- niobium phosphide (Nb₂P₃) (space group P-6m2, no. 187): PBEsol density of states within about 0.2 eV of the Fermi level 0.529 states/eV per atom, shear modulus (Hill average) 83.51 GPa, Young's modulus (Hill average) 212.7 GPa, elastic constant C11 206.5 GPa, elastic constant C12 78.85 GPa, elastic constant C13 132.9 GPa
- molybdenum fluoride (MoF₅) (space group C2/c, no. 15): r2SCAN+rVV10 mean distance from Mo to its 6 nearest neighbours 1.897 Å
- 2H-WS₂, +2% biaxial strain in the (0001) plane, other dimensions held: HSE06+D3(BJ) calculated band gap 1.23 eV; vs experiment: unstrained WS2 (P63/mmc): band gap 1.4 eV (bulk, indirect)
- SnPtSeS₂ (space group C2/m, no. 12): rVV10 mean electron mass 0.31 m_e
- titanium niobium germanide (TiNbGe) (space group Ima2, no. 46): rev-vdW-DF2 density of states within about 0.2 eV of the Fermi level 0.644 states/eV per atom
- Li₃Cl₂At (space group Imm2, no. 44): PBEsol volume 24.3 Å³/atom
- AlIn₂BAs₄ (space group Amm2, no. 38), at 2 GPa: optB88-vdW volume 23.0 Å³/atom
- CrB-type VB, -2.4% uniaxial strain along [010], other dimensions held: r2SCAN mean distance to the nearest neighbour 1.998 Å, shortest distance from V to its first shell of neighbours 2.216 Å, longest distance from V to its first shell of neighbours 2.259 Å
- ZnGeN₂ (space group I-42d, no. 122): r2SCAN lattice constant a 4.552 Å, lattice constant c 8.743 Å, density 6.088 g/cm³, mean distance to the nearest neighbour 1.906 Å
- CuYOSe (space group P4/nmm, no. 129), at 2.5 GPa: r2SCAN change in volume -2.627 %
- ordered AlP₀.₅Sb₀.₅ (space group Pmc2₁, no. 26), +1.2% uniaxial strain along [001]: r2SCAN (remark: doubtful) mean electronic relative permittivity 9.025, long-wavelength refractive index (mean over directions) 3.004
- barium gold antimonide (BaAu₂Sb₂) (space group P2₁/m, no. 11): TM energy of formation -0.61 eV/atom
- copper carbide (Cu₃C) (space group R-3c, no. 167), on the lattice of Ni3C: MS-B86bl calculated band gap 0.00 eV
- strontium aluminum niobium oxide (Sr₂AlNbO₆) (space group P4/mmm, no. 123): PBEsol energy of formation -3.09 eV/atom
- TaRhSn (space group F-43m): LDA volume 18.7 Å³/atom
- GaIn3N4 (space group R-3m): r2SCAN volume 11.9 Å³/atom